First-principles data

Ca3LaAu4 in Im-3m
functional: r²SCAN
total DOS at the Fermi energy calculated with SOC: 0.58 per eV per atom

Ni3Zn2Sn2 in R3m
functional: r²SCAN
total DOS at the Fermi energy calculated with SOC: 0.47 per eV per atom

Ca2MgIr2Al in Ibam
functional: r²SCAN
total DOS at the Fermi energy calculated with SOC: 0.27 per eV per atom
E_coh (SOC): 4.23 eV atom⁻¹

Hf3Ti2Pt3 in P63/mcm
functional: r²SCAN
total DOS at the Fermi energy calculated with SOC: 0.60 per eV per atom
E_coh (SOC): 6.36 eV atom⁻¹

Sc7Au2Te2 in Imm2
functional: r²SCAN
total DOS at the Fermi energy calculated with SOC: 0.80 per eV per atom

PaTcH5 in Immm
functional: r²SCAN
total DOS at the Fermi energy calculated with SOC: 0.24 per eV per atom

UTaB4 in P6/mmm
functional: r²SCAN
total DOS at the Fermi energy calculated with SOC: 0.35 per eV per atom

Sc3Au2Ga4 in C2/m
functional: r²SCAN
total DOS at the Fermi energy calculated with SOC: 0.41 per eV per atom

HfNiPd in I4mm
functional: r²SCAN
total DOS at the Fermi energy calculated with SOC: 0.68 per eV per atom

Mg7Au2Sn in I4/mmm
functional: r²SCAN
total DOS at the Fermi energy calculated with SOC: 0.30 per eV per atom

HfIr in P2_1/m
functional: r²SCAN
total DOS at the Fermi energy calculated with SOC: 0.42 per eV per atom
E_coh (SOC): 7.21 eV atom⁻¹

Hf2CuGa in Amm2
functional: r²SCAN
total DOS at the Fermi energy calculated with SOC: 0.76 per eV per atom

Ag2Au3Sn2 in C2/m
functional: r²SCAN
total DOS at the Fermi energy calculated with SOC: 0.33 per eV per atom

V3Sb4 in C2/m
functional: r²SCAN
total DOS at the Fermi energy calculated with SOC: 0.20 per eV per atom

Rb2Am3O6 in C2/m
functional: r²SCAN
total DOS at the Fermi energy calculated with SOC: 0.26 per eV per atom

DyAuSn in P6_3mc
functional: r²SCAN
total DOS at the Fermi energy calculated with SOC: 0.12 per eV per atom